Crystal	Symmetry	Case	Theory	Remark	Result
SiO₂	P6₂22, #180	-1.2% uniaxial strain along [0001]	HSE06 hybrid DFT	-	mean transverse strain 0.491 %
Fe₂Pt₃Ni₂	Cm, #8	-	EAM (force field)	-	volume 12.3 Å³/atom
ScMnGe	P4/nmm, #129	-	SevenNet-l3i5 (machine-learned potential)	without LO-TO splitting	highest zone-center phonon 243 cm-1
Fe₃Sn	P6₃/mmc, #194	+0.5% biaxial strain in the (10-10) plane	HSEsol	doubtful	energy relative to the unstrained cell 0.505 meV/atom; mean in-plane stress, positive in tension 1.122 GPa
FeRhPtAu₅	Pmm2, #25	-	r2SCAN meta-GGA	-	density 17.11 g/cm³; mean distance to the nearest neighbour 2.739 Å; lattice constant a 3.931 Å; lattice constant b 4.137 Å; lattice constant c 7.986 Å; mean distance from the Rh site to its 12 nearest neighbours 2.810 Å
RuNi₃GeSi₃	R3, #146	-	MACE-MPA-0 (machine-learned potential)	-	lowest optical phonon at the zone centre (negative if imaginary) 111.7 cm⁻¹
CuScSnSe₄	Imma, #74	-	PET-OMat-S (machine-learned potential)	-	lowest optical phonon at the zone centre (negative if imaginary) 46.00 cm⁻¹
La₃Au₃Bi₄	I4̄3d, #220	-	r2SCAN meta-GGA	-	volume 28.1 Å³/atom
In₂Ga₃Al₂As₇	R3m, #160	-	PET-OMat-S (machine-learned potential)	-	formation energy -0.32 eV/atom
AuAl	P2₁/m, #11	+1.5% uniaxial strain along [001]	HSE06 hybrid DFT	-	volume 17.1 Å³/atom
Cd₂Zn₄SeTe₅	P3m1, #156	-	Stillinger-Weber (force field)	without LO-TO splitting	highest zone-center phonon 293 cm-1
Ca₃Cr₂O₇	I4/mmm, #139	-	DFT (PBEsol)	not the ground state	formation energy -2.56 eV/atom
YLuAl₂O₆	P3̄m1, #164	-	r2SCAN meta-GGA	-	volume 11.5 Å³/atom
ZrTiNi₂Ge₄	P4mm, #99	-	DFT-LDA	doubtful: it includes the strain energy of another functional's geometry	formation energy -0.60 eV/atom
Lu3PBi2	P-3m1	-0.75% biaxial strain in the (0001) plane	HSE06 hybrid DFT	-	density of states within about 0.2 eV of the Fermi level 0.156 states/eV per atom
LiMg₂AlSe₄	I4̄, #82	-	DFT (PBEsol)	-	elastic constant C33 56.54 GPa; elastic constant C44 22.04 GPa; Poisson's ratio (Hill average) 0.335; longitudinal speed of sound in a polycrystal 4.400 km/s; transverse speed of sound in a polycrystal 2.191 km/s; elastic Debye temperature 252.4 K